r2SCAN0 gives LiIn₃Sb₂Te₂ [P4̄m2, #115] a theoretical band gap of 1.75 eV.

r2SCAN+SOC gives SrLuCuSe₃ [Cmcm, #63] a theoretical band gap of 1.31 eV.

BEEF-vdW predicts that ScSb3Se3Te3 [Pm] has a theoretical band gap of 0.58 eV.

HSE06 gives Rb₃NaAuICl₂ [Pm, #6] ([100], [010] shear strain component = +2.25%) a theoretical band gap of 3.53 eV.

evGW0@r2SCAN gives Y₂VAsO₈ [I4̄m2, #119] a theoretical band gap of 6.52 eV.

optB88-vdW gives Zr3SeS5 [R3] a theoretical band gap of 0.70 eV.

DD-RSH-CAM predicts that SrPbMo2O8 [I-4] has a theoretical band gap of 5.18 eV.

LDA predicts that NbRu3 [P63/mmc] (on the lattice of VRu3) has a theoretical band gap of 0.00 eV. Experiment gives unstrained NbRu3 (phase not stated) a band gap of 0 eV (a metal, no gap).

HSE06 predicts that Ir₂CoNi [I4̄m2, #119] has a theoretical band gap of 0.00 eV.

HSE06 predicts that LaCo₂GeP [I4mm, #107] has a theoretical band gap of 0.00 eV.

LDA predicts that Cu₂AlS₃ [Cm, #8] has a theoretical band gap of 0.00 eV.

r2SCAN gives Cu₂SnTe₃ [Imm2, #44] (+0.8% isotropic strain within the (001) plane) a theoretical band gap of 0.00 eV.

r2SCAN gives NaLi2BrI2 [I4/mmm] (at 2 GPa) a theoretical band gap of 5.08 eV.

PBEsol gives AuInS2 [Pmn21] (on the lattice of AgInS2) a theoretical band gap of 0.00 eV.

LMBJ gives AlSnTe₃ [P3̄1m, #162] (-1% isotropic strain within the (0001) plane) a theoretical band gap of 0.92 eV.

LDA predicts that TiNb₂Rh₃ [P4/mmm, #123] has a theoretical band gap of 0.00 eV.